DFT results

Crystal  Symmetry  System  Theory  Remark  Result  lab value
Ag8P  I4/mmm  -  GGA-PBEsol  -  compression modulus 119 GPa  -
Y2GaSn2  C2/m, No. 12  -  HSE  -  density of states within about 0.4 eV of the Fermi energy 0.418 states/eV per atom  -
Sc3Rh4Cu  R-3m, No. 166  -  GGA-PBEsol  -  density of states within about 0.2 eV of the Fermi energy 0.407 states/eV per atom; VRH shear modulus G 52.75 GPa; Young's modulus (Voigt–Reuss–Hill average) 142.9 GPa; elastic stiffness coefficient c11 245.8 GPa; elastic stiffness coefficient c12 134.8 GPa; elastic stiffness coefficient c13 111.7 GPa  -
titanium(IV) oxide-II(110)  Pbcn, No. 60  10.5 Å film  HISS  -  CBM depth below vacuum 4.00 eV  TiO2 (phase not stated): electron affinity = 4.8 eV (single crystal, (110) face, derived from measured work function minus bulk Fermi level depth, UPS and conductivity)
Fe3CoB4  Cm, No. 8  -  RPA@PBEsol  doubtful: it includes the strain energy of another functional's geometry  enthalpy of mixing ΔH_mix from the Cmcm end members FeB and CoB 36.89 meV/atom  -
Rb4KF5  I4/m  -  HISS  -  theoretical band gap 8.63 eV  -
Zr2Ge  -  slab cut parallel to the (100) plane, about 10 Å thick, with Hf for the outermost Zr  AM05  -  electron work function 3.24 eV  -
SrCa3SiGe  Pm  -  HSE  -  average distance from Ge to its 9 nearest neighbors 3.261 Å; average distance from Si to its 9 nearest neighbors 3.254 Å  -
Ra2ScSbO6  Fm-3m, No. 225  -  GGA-PBEsol  -  VRH shear modulus G 93.73 GPa; Young's modulus (Voigt–Reuss–Hill average) 232.1 GPa; elastic stiffness coefficient c11 260.5 GPa; elastic stiffness coefficient c12 91.60 GPa; elastic stiffness coefficient c44 100.5 GPa; polycrystalline Poisson's ratio ν (Hill average) 0.238  -
ZrSe2  P4/nmm  Bi substituting for Se (8-fold site), 1 in 16  N12  -  ΔE_sub 1.79 eV  -
ScTaCo2Bi2(100)  Pmn2_1, No. 31  8.6 Å film  HISS+SOC  -  theoretical minimum direct band gap 0.742 eV  -
LiZrCoGe  F-43m, No. 216  neutral germanium-on-lithium antisite, 32-atom cell  GGA-PBEsol  -  theoretical largest spacing between adjacent energy levels near the Fermi level 0.516 eV; theoretical HOMO-LUMO gap 0.000 eV  -
L12 Ni3Sn  -  calcium replacing nickel, 16.7% Ca  r²SCAN  -  average distance from the dopant site to its 12 nearest neighbors 2.932 Å; relative change in mean atomic volume 19.73 %  -
anhydrous magnesium oxalate  P2_1/c, No. 14  neutral vacant oxygen site (2-fold site), 28-atom cell, from the pure elements  MACE-MPA-0 (machine-learned potential)  -  energy of formation 4.87 eV  -
Ti5TaRu6  Immm  -  HSE  -  theoretical band gap 0.00 eV  -
Rb2PoCl6  I4/m  (101) surface, 17.9 Å film  DFT-LDA  doubtful: it includes the strain energy of another functional's geometry  surface energy 0.09 J/m2  -
ScRu4Sn6  I-42m, No. 121  -  PET-OMAD-S (machine-learned potential)  without LO-TO splitting  highest optical phonon frequency at Γ 284 cm-1  -
chalcopyrite copper thiogallate  -  hafnium replacing copper, 1 in 8  WC  doubtful: the moment doesn't fit the electron count, so bands are partly filled on this k-mesh  total spin magnetic moment of the cell 1.391 μB; maximum local spin moment 0.423 μB  -
Rb2ZrBr6  -  slab cut parallel to the (111) plane, about 12 Å thick (on the ordered crystal's own axes), with K for the outermost Rb  vdW-DF3-opt1  -  ionization potential 6.55 eV  -
MnPd5As  P4/mmm  Pb substituting for As, 1 in 4  GGA-PBEsol  -  ΔE_sub 1.79 eV  -
La2PtNi4Sb3  C222, No. 21  cadmium replacing antimony (5-fold site), 1 in 9  optB88-vdW  doubtful: it includes the strain energy of another functional's geometry  ΔE_sub 1.42 eV  -
BaSr4Zn  P4/mmm  In substituting for Zn, 1 in 4  BEEF-vdW  doubtful: it includes the strain energy of another functional's geometry  ΔE_sub -0.43 eV  -
HfV2Ga4(101)  I4/mmm, No. 139  4.0 Å film  r2SCAN+D3(BJ)-ATM+SOC  -  electron work function 4.67 eV  -
pyrite-type SnO2  Pa-3  Rh substituting for Sn, 1 in 16  PET-OMat-S (machine-learned potential)  -  ΔE_sub 3.16 eV  -